Simulation summary

Task: estimate the DFT (PBEsol) result for an ultrathin sheet of MoW3Se8.
Answer: electron affinity (EA) 3.60 eV

Task: estimate the r2SCAN meta-GGA result for a sheet of Mo2S3Te.
Answer: electron affinity (EA) 4.10 eV

Task: estimate the HSE06@PBE result for SnGe2SeTe2 (P3m1).
Answer: theoretical electronic band gap 0.69 eV

Q: What does r2SCAN meta-GGA give for an ultrathin sheet of WSTe (R3m) (2 monolayers)?
A: The theoretical lowest direct bandgap is 0.591 eV.

Task: estimate the DFT (PBE) result for LaScTe (P4/nmm).
Answer: E_f -0.96 eV atom⁻¹

Task: estimate the r2SCAN meta-GGA result for the (001) surface of rutile MgF2 (P42/mnm) (7.6 Å film) (remark: doubtful: it includes the strain energy of another functional's geometry).
Answer: surface energy σ 1.20 J/m²

Q: What does DFT (PBE) give for hexagonal germanium dioxide?
A: The theoretical electronic band gap is 3.10 eV.
When it is measured, the band gap is 6.6 eV (hexagonal, quartz type).

Task: estimate the r2SCAN meta-GGA result for Ag2CdHgAs2S6 (P1).
Answer: average volume per atom 22.6 A^3/atom

Q: What does PET-OMat-S (machine-learned potential) give for the (110) B2 CoGa surface (d_slab = 10.2 Å)?
A: The surface energy σ is 1.33 J/m².

Q: What does DFT (PBE) give for a neutral Ti-on-W antisite in W2TiVO8 (Immm) (36-atom cell, from the pure elements) (remark: not the ground state)?
A: The formation energy E_f is -2.99 eV.

Task: estimate the GFN1-xTB (tight binding) result for NbWSSe3 (P3m1).
Answer: D(E) averaged from about 0.4 eV below to about 0.4 eV above EF 0.562 states/eV per atom

Task: estimate the DFT-LDA result for a neutral B vacancy in BN (Fmm2) (24-atom cell, B-rich) (remark: doubtful: it includes the strain energy of another functional's geometry).
Answer: formation energy E_f 10.47 eV